DFT results

siloxane-terminated α-quartz SiO₂(0001), band of the rock of CH3 bonded to Si (mixed with the antisymmetric Si-C stretch of CH3 bonded to Si; the 2nd highest in wavenumber of 3 such; 2 modes per cell) at the reacting site after the step SiMe3(NMe2) → SiMe3* + NMe2*, in-plane cell area of 1.4 nm² by PBEsol (remark: such values missed their lab check in r2SCAN+rVV10; the product may have lower forms) -> intensity-weighted average harmonic wavenumber 743 cm-1
otherwise H-covered Si(110), band of the Si-H stretch of SiH bonded to Ge and two Si (one mode per cell) at the reacting site after the step SiH2Cl2(g) → SiH2Cl* + Cl* (at two bonded surface atoms (bare Si and bare Ge)), 1.3 nm² cell by rev-vdW-DF2 (remark: the product may have lower forms) -> harmonic vibrational frequency 2075 cm-1
InGaZnO₄ (amorphous, surface OH: 6.9 nm⁻²), band of the O-H stretch of OH bonded to Ga and In (one mode per cell) at the reacting site before the step O-SiH2(NEt2)* + H2O → O-SiH2(OH)* + HNEt2 (earlier: SiH2(NEt2)2 binds at O-H and loses NEt2 as HNEt2), in-plane cell area of 1.2 nm² by PBEsol (remark: such values missed their lab check in r2SCAN+rVV10; one small patch, and a learned potential made the glass) -> harmonic vibrational frequency 3699 cm-1
4H-SiC (space group P63mc), Al on Si's site next to interstitial O, 4H polytype, charge 0, Cs symmetry, local vibrational mode: the highest of 2, mainly a stretch of C-O by r2SCAN -> harmonic frequency 1238 cm-1, ¹⁸O-labelled mode wavenumber in the harmonic approximation (label replacing the ¹⁶O of the defect) 1209 cm-1, harmonic frequency with ¹³C replacing one ¹²C atom 1.38 Å from the defect's O 1212 cm-1
uncovered (110) face of molybdenum, band of the rock of CH3 bonded to N (the highest in wavenumber of 4 such; one mode per cell) at the reacting site before the step NMe2* → NMe* + CH3* (earlier: NMe2 is adsorbed alone), in-plane cell area of 1.1 nm² by r2SCAN+rVV10 (remark: such values missed their lab check in r2SCAN+rVV10) -> harmonic vibrational frequency 1195 cm-1, harmonic band position after H → D exchange 1061 cm-1
hydroxylated monoclinic HfO2(-111), with 2.3 terminal OH and 2.3 bridging OH per nm², band of the Hf-O stretch of O bonded to two Hf (one mode per cell) at the reacting site after the step O-H* + O-HfCl3* → (O)2HfCl2* + HCl (earlier: HfCl4 binds at O-H and loses Cl as HCl), 1.3 nm² cell by rev-vdW-DF2 (remark: such values missed their lab check in r2SCAN+rVV10; the product may have lower forms; less sure, as it couples to atoms that were held) -> harmonic vibrational frequency 427 cm-1
β-Si₃N₄(0001) with 6.0 NH₂/nm² and 6.0 NH/nm², band of the rock of NH2 bonded to Si (mixed with the bend of CH bonded to two C and Ru; 2 modes per cell) at the reacting site after the step N-H* + RuCp2 → N-Ru(C5H5)* + CpH, in-plane cell area of 1.5 nm² by rev-vdW-DF2 (remark: such values missed their lab check in r2SCAN+rVV10; the product may have lower forms) -> intensity-weighted average harmonic wavenumber 889 cm-1
hydroxylated α-Al2O3(1-102), with 4.1 terminal OH and 4.1 bridging OH per nm², band of the bend of OH bonded to three Al (the highest in wavenumber of 4 such; 3 modes per cell) at the reacting site after the step O-H* + HfCl4 → O-HfCl3* + HCl, 1.2 nm² cell by rev-vdW-DF2 (remark: such values missed their lab check in r2SCAN+rVV10; the product may have lower forms) -> intensity-weighted average harmonic wavenumber 1218 cm-1